Computed values

Al₂Ge₃Mg [I4₁/amd] was studied in r2SCAN, where its width of the hyperbolic range of photon energy equals 0.00 eV, its chroma C* equals 1, its lightness L* equals 93, its redness a* equals 0.00, its yellowness b* equals -1 and its least plasma energy over polarisations equals 8.47 eV. Within r2SCAN+D3, Br₂CdCl₄Sr₂ [C2] is found to have a volume of 29.5 Å³/atom. Within r2SCAN+rVV10, AsTeBr [C2/m] is found to have a density of 5.47 g/cm³, an energy above competing phases of 20 meV/atom and a cohesive energy of 2.58 eV/atom. AgAs₅BiP₈Sb [Pnma] was studied in LDA, where its density equals 4.70 g/cm³. Within r2SCAN+rVV10, PrOF [R-3m] (remark: 4f levels left out) is found to have a theoretical band gap of 4.80 eV. Within r2SCAN, Al₃Pt₁₇Tm₄ [Pmmm] is found to have an energy of formation of -1.11 eV/atom. Within r2SCAN, Cs2Nb3Sn5I [P-6m2] is found to have a ratio of the middle to the lowest plasma frequency of 13.0. Within r2SCAN, RuSbTh [P6̄2m] is found to have a volume of 22.4 Å³/atom.